MgHf₄N₅ [No. 71] by rev-vdW-DF2 => density of states within about 0.2 eV of the Fermi level 0.213 states/eV per atom
TiWO₅ [No. 15] by GGA-PBEsol => lowest optical phonon at the zone centre (negative if imaginary) -168.9 cm⁻¹